Computed values

Formula	Symmetry	Functional	Remark	Energy above the convex hull of competing phases [meV atom⁻¹]
PbZrO4	#113	r²SCAN+rVV10	-	27
La4IrO7	#12	DFT (r2SCAN)	with spin-orbit coupling	62
Hf3C2O	#12	r²SCAN+rVV10	with spin-orbit coupling	41
Pd2AgBi	#225	DFT (r2SCAN)	with spin-orbit coupling	35
PtSbS	#198	DFT (r2SCAN)	with spin-orbit coupling	34
La2UTc2	#15	r²SCAN+rVV10	with spin-orbit coupling	52
Pt3Pb2Te2	#59	DFT (r2SCAN)	with spin-orbit coupling	70